DFT results

compound, space group, theory, result
Zn2NiO4, P4122, r²SCAN+U, magnetic moment per atom 0.00 μB per atom
L12 Cu₃Al, #221, r²SCAN, "root mean square Fermi velocity 11.69 10⁵ m/s; ω_p,a 9.18 eV; ħω_p,b 9.18 eV; c-axis plasma frequency 9.18 eV"